First-principles data

r²SCAN run on Ba4Pt3Ga intermetallic [Pmm2, no. 25] finished: resistivity times mean free path along worst axis = 65.5 ×10⁻¹⁶ Ω m²
r2SCAN+rVV10 run on AuAsTe2 [P4/mmm, no. 123] finished: resistivity times mean free path along worst axis = 8.24 ×10⁻¹⁶ Ω m²
r²SCAN run on MnGa2 intermetallic [P4/mmm, no. 123] finished: resistivity times mean free path along worst axis = 15.0 ×10⁻¹⁶ Ω m²
r²SCAN run on PtCu2 intermetallic [I41/amd, no. 141] finished: resistivity times mean free path along worst axis = 16.3 ×10⁻¹⁶ Ω m²
r²SCAN run on LaCu6P2 [P4/mmm] finished: resistivity times mean free path along worst axis = 14.7 ×10⁻¹⁶ Ω m²
r2SCAN+rVV10 run on TlCuSbSe3 [P21/m, no. 11] finished: resistivity times mean free path along worst axis = 102 ×10⁻¹⁶ Ω m²
r²SCAN run on Mn4Sb3Te [P-6m2, no. 187] finished: resistivity times mean free path along worst axis = 248 ×10⁻¹⁶ Ω m²
r²SCAN run on La3Ga3Al intermetallic [C2/m, no. 12] finished: resistivity times mean free path along worst axis = 53.9 ×10⁻¹⁶ Ω m², spin polarisation of current = -2 %
r²SCAN run on Ti3Rh3Ge2Si [P-62m, no. 189] finished: resistivity times mean free path along worst axis = 21.6 ×10⁻¹⁶ Ω m²
r²SCAN run on LaPdGa3 intermetallic [I4mm, no. 107] finished: resistivity times mean free path along worst axis = 18.3 ×10⁻¹⁶ Ω m²
r²SCAN run on calcium gold silicide Ca3Au2Si3 [Cmcm, no. 63] finished: resistivity times mean free path along worst axis = 96.3 ×10⁻¹⁶ Ω m²
r²SCAN run on La3AgGa2 [P4/mmm] finished: resistivity times mean free path along worst axis = 30.5 ×10⁻¹⁶ Ω m²